| Formula | Case | Theory | Remark | Result |
|---|---|---|---|---|
| gaseous Y(iPr)Cl2 | name: dichloro(isopropyl)yttrium | G0W0@ωB97X-D3(BJ)//ωB97X-D3(BJ) | not checked against measurements | binding energy of occupied level 13 (counted from the highest, with levels of like energy grouped) 23.1 eV; binding energy of occupied level 14 (counted from the highest, with levels of like energy grouped) 23.5 eV; binding energy of occupied level 15 (counted from the highest, with levels of like energy grouped) 25.1 eV; binding energy of occupied level 16 (counted from the highest, with levels of like energy grouped) 33.0 eV |
| gaseous Si(nBu)Cl2 | name: butyldichlorosilicon | G0W0@ωB97X-D3(BJ)//ωB97X-D3(BJ) | not checked against measurements | binding energy of occupied level 13 (counted from the highest, with levels of like energy grouped) 15.2 eV; binding energy of occupied level 14 (counted from the highest, with levels of like energy grouped) 16.2 eV; binding energy of occupied level 15 (counted from the highest, with levels of like energy grouped) 16.8 eV; binding energy of occupied level 16 (counted from the highest, with levels of like energy grouped) 17.1 eV; binding energy of occupied level 17 (counted from the highest, with levels of like energy grouped) 19.7 eV; binding energy of occupied level 18 (counted from the highest, with levels of like energy grouped) 21.2 eV |